| compound | case | method | remark | result |
|---|---|---|---|---|
| a-In-Zn-O (cation ratio In:Zn = 2:1) | In atom (bonded to 6 O; 3.80 Å from the defect) (the lower in coupling of 2 such) at an O vacancy holding one H (charge +1; as H on metal; the missing O was bonded to 3 In; nearest metals In at 2.0 Å, In at 2.3 Å, In at 3.4 Å, In at 3.6 Å and In at 3.8 Å) | LAK on r2SCAN geometries | such values missed their lab check, which had only other elements; a learned potential made the glass | ¹¹⁵In quadrupolar coupling constant C_Q -120 MHz |
| amorphous-phase In2O3 | In atom (bonded to 5 O; to 4 O without the defect; 2.59 Å from the defect) at interstitial H (charge -1; as a hydroxyl; nearest metals In at 2.3 Å, In at 2.6 Å, In at 2.7 Å, In at 2.9 Å and In at 3.0 Å) | r²SCAN | such values missed their lab check, which had only other elements; a learned potential made the glass; metals trap two of the electrons, and in HSE06 such forms are almost never as stable as charge +1; includes a lasting rearrangement of the glass | ¹¹⁵In quadrupolar coupling constant C_Q -175 MHz; EFG asymmetry parameter η 0.63 |
| a-In-Zn-O (cation ratio In:Zn = 1:3) | In atom (bonded to 5 O at 2.09 to 2.31 Å), melt-quench model no. 6, without defects | HSE06 on r2SCAN geometries | such values missed their lab check, which had only other elements; a learned potential made the glass | ¹¹⁵In quadrupolar coupling constant C_Q -196 MHz |
| a-In-Zn-O (cation ratio In:Zn = 5:1) | In atom (neighbours O at 2.12, 2.17, 2.18, 2.22 and 2.38 Å; H at 1.95 Å; nearest metal In at 3.06 Å; 1.92 Å from the defect) at an O vacancy holding one H (charge +1; as H on metal; the missing O was bonded to 3 In; nearest metals In at 1.9 Å, In at 2.0 Å, In at 2.1 Å, In at 3.6 Å and In at 3.7 Å) | r²SCAN | such values missed their lab check, which had only other elements; a learned potential made the glass | ¹¹⁵In quadrupolar coupling constant C_Q 175 MHz; EFG asymmetry parameter η 0.19 |